Simulation summary

Compound & Symmetry & Theory & Cell volume per atom [Å3/atom] \\
\hline
PbCdS2 & No. 8 & r²SCAN & 25.7 \\